- dissociation of adsorbed H2O into adsorbed OH and H on Mo(321) with 1.2 preadsorbed ethylbenzene molecules per nm², 1.67 nm² cell, PhEt: ethylbenzene: harmonic transition-state theory on rev-vdW-DF2 (remark: this method missed its lab check on clean surfaces' barriers) log10 of the rate constant of the forward reaction in s⁻¹ at 200 °C 10.1, log10 of the rate constant of the forward reaction in s⁻¹ at 300 °C 10.6, log10 of the rate constant of the forward reaction in s⁻¹ at 400 °C 11.0, base-10 logarithm of the per-site reverse rate constant in s⁻¹ at 300 °C and unit coverages -5.2
- reaction Al(N(CH3)2)F* → Al(N(CH3)2)* + F* on Al-terminated D023-ZrAl3(110): harmonic transition-state theory on optB88-vdW//rev-vdW-DF2 (remark: the same calculation in rev-vdW-DF2 missed its lab check on barriers) log10 of the rate constant of the forward reaction in s⁻¹ at 200 °C 5.1, log10 of the rate constant of the forward reaction in s⁻¹ at 300 °C 6.4, log10 of the rate constant of the forward reaction in s⁻¹ at 400 °C 7.3, base-10 logarithm of the per-site reverse rate constant in s⁻¹ at 300 °C and unit coverages 11.2
- decomposition of AlH(CH3)2* to AlH(CH3)* + CH3* on PF3-covered Al/Ni-terminated NiAl(110) at 3.2 PF3/nm², 0.94 nm² cell: harmonic transition-state theory on RPBE//rev-vdW-DF2 log10 of the rate constant of the forward reaction in s⁻¹ at 200 °C 7.9, log10 of the rate constant of the forward reaction in s⁻¹ at 300 °C 8.8, log10 of the rate constant of the forward reaction in s⁻¹ at 400 °C 9.4, base-10 logarithm of the per-site reverse rate constant in s⁻¹ at 300 °C and unit coverages 6.6, log10 of the reactive sticking coefficient at 300 °C, neglecting site blocking by the layer -6.4
- CH3N(CH2)CH3(ads) → CH3N(CH2)CH2(ads) + H(ads) on Al/Cu-terminated η2-CuAl(001) in the b < c < a axis setting: harmonic transition-state theory on optB88-vdW//rev-vdW-DF2 (remark: the same calculation in rev-vdW-DF2 missed its lab check on barriers) log10 of the rate constant of the forward reaction in s⁻¹ at 200 °C -1.3, log10 of the rate constant of the forward reaction in s⁻¹ at 300 °C 1.1, log10 of the rate constant of the forward reaction in s⁻¹ at 400 °C 2.9, base-10 logarithm of the per-site reverse rate constant in s⁻¹ at 300 °C and unit coverages -0.7
- CH3CH(CH3)NCCH3* → CH3CH(CH2)NCCH3* + H* on Co/Si-terminated CoSi2(110): harmonic transition-state theory on RPBE//rev-vdW-DF2 log10 of the rate constant of the forward reaction in s⁻¹ at 200 °C 3.2, log10 of the rate constant of the forward reaction in s⁻¹ at 300 °C 4.9, log10 of the rate constant of the forward reaction in s⁻¹ at 400 °C 6.0, base-10 logarithm of the per-site reverse rate constant in s⁻¹ at 300 °C and unit coverages 8.5
- RuH2(PF3)4* → RuH2(PF3)3* + PF3* on RuAl(100) with Al termination and a CH3CH(CH2)CH3 precoverage of 1.9 per nm², 1.61 nm² cell: harmonic transition-state theory on RPBE//rev-vdW-DF2 (remark: an adsorbed state may be short-lived; may be too fast, as any rise to the separated fragments isn't counted; further bonds break past the saddle; the reactant is unbound in this method, so this means little) log10 of the rate constant of the forward reaction in s⁻¹ at 200 °C 4.3, log10 of the rate constant of the forward reaction in s⁻¹ at 300 °C 5.9, log10 of the rate constant of the forward reaction in s⁻¹ at 400 °C 7.0
- SiH3CH3* → CH3* + SiH3* on tetragonal MoSi2(112) (Si-terminated) with 5.6 I/nm² preadsorbed, 1.24 nm² cell: harmonic transition-state theory on optB88-vdW//rev-vdW-DF2 (remark: the same calculation in rev-vdW-DF2 missed its lab check on clean surfaces' barriers; the surface itself rearranges; the barrier may be far too high, as the path may not begin at the reactant's lowest pose; the layer rearranges into a higher form than its reference, and a lower one may exist; the search may have missed a lower arrangement of the layer) log10 of the rate constant of the forward reaction in s⁻¹ at 200 °C -13.7, log10 of the rate constant of the forward reaction in s⁻¹ at 300 °C -9.4, log10 of the rate constant of the forward reaction in s⁻¹ at 400 °C -6.3, base-10 logarithm of the per-site reverse rate constant in s⁻¹ at 300 °C and unit coverages -2.9
- reaction Ir(C2H4)2(Cp)* + H* → Ir(C2H4)2* + CpH* on Si-terminated IrSi(011) (axes b < a < c): harmonic transition-state theory on optB88-vdW//rev-vdW-DF2 (remark: the same calculation in rev-vdW-DF2 missed its lab check on barriers; the path may rise further; the barrier may be far too high, as the path may not begin at the reactant's lowest pose; only an estimate, as no saddle converged) log₁₀(k_1/s⁻¹), forward step, per site with θ = 1 for each adsorbed reactant, T = 200 °C -0.7, log₁₀(k_1/s⁻¹), forward step, per site with θ = 1 for each adsorbed reactant, T = 300 °C 2.1, log₁₀(k_1/s⁻¹), forward step, per site with θ = 1 for each adsorbed reactant, T = 400 °C 4.0, base-10 logarithm of the per-site reverse rate constant in s⁻¹ at 300 °C and unit coverages -12.8